Simulation summary

GW (G0W0 from PBEsol) predicts that rhombohedral AlBN2 (R3m) (shear strain of +2.25% between the [1-100] and [0001] directions) has a calculated band gap of 4.03 eV. DSH gives orthorhombic Cd3MgS2Se2 (Fmm2) a calculated band gap of 2.75 eV. r2SCAN meta-GGA gives rhombohedral As4Ga5In2Sb3 (R3m) a calculated band gap of 0.00 eV. DFT-LDA predicts that hexagonal CoNi5 (P-62m) (cell parameters taken from CoPd5) has a calculated band gap of 0.00 eV. HSE03 predicts that tetragonal GeSi3 (P-4m2) (at a pressure of 3 GPa) has a calculated band gap of 0.73 eV. Measurements on unstrained Cu2ZnSnSe4 (I-4) find a band gap of 1.04 eV. HSE06 hybrid DFT gives tetragonal CZTSe (Cu2ZnSnSe4) (I-42m) (under biaxial strain of -1% in the (110) plane) a calculated band gap of 0.61 eV. r²SCAN+D3(BJ) predicts that monoclinic GaPdZr (Cm) has a calculated band gap of 0.00 eV. Measurements on GaAs0.5Sb0.5 (alloy, F-43m) find a band gap of 0.81 eV. B3PW91 gives chalcopyrite AsGa2Sb a calculated band gap of 1.09 eV. GGA-PBEsol gives rhombohedral CsSTeY (R3m) a calculated band gap of 1.02 eV. GGA-PBEsol predicts that tetragonal SbTiZr (I4mm) has a calculated band gap of 0.00 eV. MS0 predicts that cubic CdLa2Si (Fm-3m) has a calculated band gap of 0.00 eV. r2SCAN meta-GGA gives tetragonal AsLiPd5 (P4/mmm) a calculated band gap of 0.00 eV. HSE06 hybrid DFT predicts that tetragonal Au4Mg2Ni (I4/mmm) has a calculated band gap of 0.00 eV. HSE06 hybrid DFT gives monoclinic PbSeSr4Te4 (Cm) a calculated band gap of 2.38 eV. r²SCAN+SOC gives Li2AuGa (F-43m) a calculated band gap of 0.00 eV. HSE06 hybrid DFT predicts that rhombohedral ScSe2Zn (R-3m) (cell parameters taken from MgScSe2) has a calculated band gap of 0.00 eV.